anatase TiO2 (I41/amd), Co on Ti's site, net spin 3 μB at charge +2 and 2 μB at charge +1, in a metastable form at charge +2 by DD-r2SCAN + one-dimensional multiphonon theory with HSE06 coupling (remark: the same atoms are lower as another defect; the host also self-traps holes; from an extrapolated curve; such values missed their lab check badly, and real capture can be far faster) => direct nonradiative multiphonon hole capture cross section at T = 300 K, initial charge state +1 9.4e-16 cm²
c-silicon, Cl interstitial paired with substitutional C, total magnetic moment 1 μB for q = 0 and 0 μB for q = -1, metastable configuration at q = 0 by r2SCAN + one-dimensional multiphonon theory with HSE06 coupling (remark: it has rearranged away from the named sites; from an extrapolated curve; other routes probably dominate; such values missed their lab check badly, and real capture can be far faster) => direct nonradiative multiphonon hole capture cross section at T = 300 K, initial charge state -1 4.5e-24 cm²
monoclinic zirconium dioxide (P2$_1$/c, no. 14), Ni atom occupying a Zr lattice site, total magnetic moment 2 μB for q = +2 and 1 μB for q = +1, metastable configuration at q = +2 by DD-r2SCAN + one-dimensional multiphonon theory with HSE06 coupling (remark: the same atoms are lower as another defect; the host also self-traps holes; from an extrapolated curve; such values missed their lab check badly, and real capture can be far faster) => direct nonradiative multiphonon hole capture cross section at T = 300 K, initial charge state +1 1.7e-16 cm²
bixbyite yttria, Al atom occupying an Y lattice site, on Y bonded to 6 O at 2.28 Å on average, magnetization 0 μB per cell at charge 0 and 1 μB per cell at charge -1 by HSE06 + one-dimensional multiphonon theory (remark: such values missed their lab check badly, and real capture can be far faster) => direct MPE electron capture cross section at 300 K (initial charge 0) 8e-16 cm², direct MPE electron capture cross section at 150 K (initial charge 0) 1e-16 cm², direct MPE electron capture cross section at 450 K (initial charge 0) 2.2e-15 cm², nonradiative electron capture coefficient at 300 K, direct multiphonon emission, for a center initially in charge state 0 1.3e-08 cm³/s, E$_a$ of the electron capture cross section around 300 K, defect initially in charge state 0 0.07 eV
β-silicon nitride, Si-on-N antisite paired with an Al atom occupying a Si lattice site, on N bonded to 3 Si at 1.73 Å on average, magnetization 0 μB per cell at charge +2 and 1 μB per cell at charge +1 by r2SCAN + one-dimensional multiphonon theory with HSE06 coupling (remark: it has rearranged away from the named sites; one charge is never the lowest (negative U); from an extrapolated curve; other routes probably dominate; such values missed their lab check badly, and real capture can be far faster) => direct MPE electron capture cross section at 300 K (initial charge +2) 5.6e-24 cm²
corundum (aluminum oxide), C atom occupying an O lattice site, overall spin moment 0 μB when the defect charge is +2, 1 μB when it is +1 by DD-r2SCAN + one-dimensional multiphonon theory with HSE06 coupling (remark: it has rearranged away from the named sites; a lower electronic state was found; one charge is never the lowest (negative U); depends on where the coupling is taken; such values missed their lab check badly, and real capture can be far faster) => direct nonradiative multiphonon hole capture cross section at T = 300 K, initial charge state +1 1.5e-23 cm²
wurtzite zinc(II) oxide (P6$_3$mc, no. 186), Sb atom occupying a Zn lattice site, overall spin moment 1 μB when the defect charge is +2, 0 μB when it is +1 by HISS + one-dimensional multiphonon theory with HSE06 coupling (remark: one charge is never the lowest (negative U); near or past the s-wave limit, so it only shows fast capture; such values missed their lab check badly, and real capture can be far faster) => direct MPE electron capture cross section at 300 K (initial charge +2) 1.5e-13 cm²
monoclinic HfO2 (P21/c), Ba on Hf's site next to F on O's site, on the O site with 3 Hf neighbours at a mean 2.08 Å, net spin 0 μB at charge +1 and 1 μB at charge 0 by DD-r2SCAN + one-dimensional multiphonon theory with HSE06 coupling (remark: one charge is never the lowest (negative U); the host also self-traps holes; from an extrapolated curve; such values missed their lab check badly, and real capture can be far faster) => direct nonradiative multiphonon hole capture cross section at T = 300 K, initial charge state 0 2.5e-17 cm²
IGZO (P2/m, no. 10), F interstitial paired with a Li atom occupying a Zn lattice site, ordered cations, spin moment of 4 μB in the +2 charge state and 3 μB in the +1 charge state by DD-r2SCAN + one-dimensional multiphonon theory with HSE06 coupling (remark: the same atoms are lower as another defect; from an extrapolated curve; other routes probably dominate; such values missed their lab check badly, and real capture can be far faster) => direct MPE electron capture cross section at 300 K (initial charge +2) 1.6e-22 cm²
cubic aluminum arsenide, As monovacancy, overall spin moment 0 μB when the defect charge is +1, 1 μB when it is 0 by DD-r2SCAN + one-dimensional multiphonon theory with HSE06 coupling (remark: one charge is never the lowest (negative U); the carrier changes its orbital on the way; from an extrapolated curve; other routes probably dominate; such values missed their lab check badly, and real capture can be far faster) => direct MPE electron capture cross section at 300 K (initial charge +1) 2.8e-18 cm²
HfZrO4 (Pc), interstitial N, net spin 1 μB at charge +2 and 0 μB at charge +1, in a metastable form at charge +1 by DD-r2SCAN + one-dimensional multiphonon theory with HSE06 coupling (remark: from an extrapolated curve; other routes probably dominate; such values missed their lab check badly, and real capture can be far faster) => direct MPE electron capture cross section at 300 K (initial charge +2) 6.5e-24 cm²
rhombohedral LAO, La monovacancy, overall spin moment 1 μB when the defect charge is -2, 0 μB when it is -3 by r2SCAN + one-dimensional multiphonon theory with HSE06 coupling (remark: depends on the cell's size; near or past the s-wave limit, so it only shows fast capture; such values missed their lab check badly, and real capture can be far faster) => direct nonradiative multiphonon hole capture cross section at T = 300 K, initial charge state -3 2.6e-14 cm²
zinc-blende InP (F-43m), interstitial In, net spin 0 μB at charge +3 and 1 μB at charge +2 by HISS + one-dimensional multiphonon theory with HSE06 coupling (remark: other routes probably dominate; such values missed their lab check badly, and real capture can be far faster) => direct MPE electron capture cross section at 300 K (initial charge +3) 8.8e-23 cm²
β-Ga2O3 (C2/m), Mo on Ga's site, on the Ga site with 6 O neighbours at a mean 2.00 Å, net spin 0 μB at charge +3 and 1 μB at charge +2, in a metastable form at charge +3 by HSE06 + one-dimensional multiphonon theory (remark: from an extrapolated curve; other routes probably dominate; depends on where the coupling is taken; such values missed their lab check badly, and real capture can be far faster) => direct MPE electron capture cross section at 300 K (initial charge +3) 7.5e-23 cm², direct MPE electron capture cross section at 150 K (initial charge +3) 5.5e-24 cm², direct MPE electron capture cross section at 450 K (initial charge +3) 1.2e-21 cm², nonradiative electron capture coefficient at 300 K, direct multiphonon emission, for a center initially in charge state +3 1.7e-15 cm³/s, E$_a$ of the electron capture cross section around 300 K, defect initially in charge state +3 0.15 eV
antiferrodistortive STO, Mn atom occupying a Ti lattice site, overall spin moment 3 μB when the defect charge is 0, 4 μB when it is -1 by DD-r2SCAN + one-dimensional multiphonon theory with HSE06 coupling (remark: depends on the cell's size; may include a distortion of the host itself; such values missed their lab check badly, and real capture can be far faster) => direct MPE electron capture cross section at 300 K (initial charge 0) 5.9e-16 cm²
hexagonal gallium(III) nitride, Ca atom occupying a Ga lattice site paired with a Be atom occupying a Ga lattice site, overall spin moment 1 μB when the defect charge is -1, 0 μB when it is -2 by r2SCAN + one-dimensional multiphonon theory with HSE06 coupling (remark: the pair isn't bound at some charges; from an extrapolated curve; other routes probably dominate; such values missed their lab check badly, and real capture can be far faster) => direct nonradiative multiphonon hole capture cross section at T = 300 K, initial charge state -2 7.6e-15 cm²
c-boron nitride, H interstitial, total magnetic moment 1 μB for q = 0 and 0 μB for q = -1, metastable configuration at q = 0 by r2SCAN + one-dimensional multiphonon theory with HSE06 coupling (remark: depends on where the coupling is taken; such values missed their lab check badly, and real capture can be far faster) => direct MPE electron capture cross section at 300 K (initial charge 0) 2.1e-15 cm²
diamond-cubic germanium (Fd$\bar{3}$m, no. 227), substitutional Tc, overall spin moment 1 μB when the defect charge is 0, 0 μB when it is -1 by DD-r2SCAN + one-dimensional multiphonon theory with HSE06 coupling (remark: other routes probably dominate; such values missed their lab check badly, and real capture can be far faster) => direct nonradiative multiphonon hole capture cross section at T = 300 K, initial charge state -1 3.7e-20 cm²
cubic zinc sulphide, S monovacancy, overall spin moment 1 μB when the defect charge is +1, 0 μB when it is 0 by HISS + one-dimensional multiphonon theory with HSE06 coupling (remark: one charge is never the lowest (negative U); one vibration describes it poorly; from an extrapolated curve; other routes probably dominate; such values missed their lab check badly, and real capture can be far faster) => direct nonradiative multiphonon hole capture cross section at T = 300 K, initial charge state 0 1.4e-15 cm²
α-quartz SiO2 (P3221), Ag on Si's site, net spin 2 μB at charge +1 and 1 μB at charge 0 by HSE06 + one-dimensional multiphonon theory (remark: the same atoms are lower as another defect; a real capture probably passes through an excited state; other routes probably dominate; such values missed their lab check badly, and real capture can be far faster) => direct nonradiative multiphonon hole capture cross section at T = 300 K, initial charge state 0 2.3e-17 cm², direct nonradiative multiphonon hole capture cross section at T = 150 K, initial charge state 0 3.3e-17 cm², direct nonradiative multiphonon hole capture cross section at T = 450 K, initial charge state 0 1.9e-17 cm², direct multiphonon hole capture coefficient at 300 K for the defect in charge state 0 1.3e-10 cm³/s, local Arrhenius activation energy of the cross-section for capturing a hole at charge 0, near 300 K -0.01 eV
rutile germania, O monovacancy, overall spin moment 1 μB when the defect charge is +1, 0 μB when it is 0 by HISS + one-dimensional multiphonon theory with HSE06 coupling (remark: one charge is never the lowest (negative U); near or past the s-wave limit, so it only shows fast capture; such values missed their lab check badly, and real capture can be far faster) => direct MPE electron capture cross section at 300 K (initial charge +1) 1.3e-12 cm²
ZB gallium(III) arsenide, Ga monovacancy paired with a Si atom occupying an As lattice site, overall spin moment 1 μB when the defect charge is -1, 0 μB when it is -2 by r2SCAN + one-dimensional multiphonon theory with HSE06 coupling (remark: one charge is never the lowest (negative U); depends on the cell's size; from an extrapolated curve; other routes probably dominate; such values missed their lab check badly, and real capture can be far faster) => direct nonradiative multiphonon hole capture cross section at T = 300 K, initial charge state -2 1.3e-16 cm²
rock-salt magnesia, Hg atom occupying a Mg lattice site, overall spin moment 1 μB when the defect charge is -1, 0 μB when it is -2 by HISS + one-dimensional multiphonon theory with HSE06 coupling (remark: such values missed their lab check badly, and real capture can be far faster) => direct MPE electron capture cross section at 300 K (initial charge -1) 1.8e-15 cm²
4H-silicon carbide (P6$_3$mc, no. 186), C interstitial paired with a Mg atom occupying a Si lattice site, Si site with quasi-cubic stacking, spin magnetic moments of 0 μB in the +2 charge state and 1 μB in the +1 charge state, with the +1 state in a metastable atomic configuration by DD-r2SCAN + one-dimensional multiphonon theory with HSE06 coupling (remark: the same atoms are lower as another defect; such values missed their lab check badly, and real capture can be far faster) => direct nonradiative multiphonon hole capture cross section at T = 300 K, initial charge state +1 2.7e-19 cm²